Calculated properties

compound	space group	system	method	shear modulus [GPa]	Young's modulus of elasticity [GPa]
wolframite-type indium orthoniobate	-	-	r2SCAN+rVV10	69	184
Nb-Re-Au compound Nb6ReAu	Pm-3	-	DFT-r2SCAN	90	237
copper mercury gallium selenide CuHg2GaSe4	I-42m	-	DFT-r2SCAN	20	54
Pt-In compound Pt3In2	P6_3/mmc	-	DFT-r2SCAN	64	166
thorium aluminum germanide ThAlGe	Cmcm	-	DFT-r2SCAN	55	137
RbPt5Ge2	Immm	-	DFT-r2SCAN	54	142
silver cadmium gallium sulfide AgCdGaS3	Cm	-	r2SCAN+rVV10	16	45
Cr-Ni-Ga compound CrNi14Ga	P4/mmm	-	DFT-r2SCAN	100	257
HfZnAl2	P4/mmm	-	DFT-r2SCAN	87	208
Nd-Ni-In compound NdNi2In	Pmma	-	DFT-r2SCAN	38	101
Ta2V3Si3	Ibam	-	DFT-r2SCAN	101	262
Cs2Se2	Immm	-	r2SCAN+rVV10	2	6
erbium copper nickel oxide ErCu3Ni4O12	Im-3	-	DFT-r2SCAN	102	266
GaAl7Si16O40(O2)4	P1	-	r2SCAN+rVV10	40	97
WFeB	Pnma	-	DFT-r2SCAN	177	441
double perovskite Ba2CaTeO6	-	-	DFT-r2SCAN	70	176
thorium iron cobalt silicide ThFeCo4Si3	P6_3/m	-	DFT-r2SCAN	85	218
holmium iron germanide HoFe2Ge2	I4/mmm	-	DFT-r2SCAN	58	149
Mo5Ge3C	P6_3/mcm	-	DFT-r2SCAN	99	258
strontium dialuminate	C2/c	-	r2SCAN+rVV10	52	136
ScMn2Al5	I4/mmm	no spin	DFT-r2SCAN	61.3	156
4H-stannic sulfide	-	-	r2SCAN+rVV10	23	57
silicon(IV) sulfide	P2_1/c	-	r2SCAN+rVV10	11	28
Th2Ge	I4/mcm	-	DFT-r2SCAN	43	111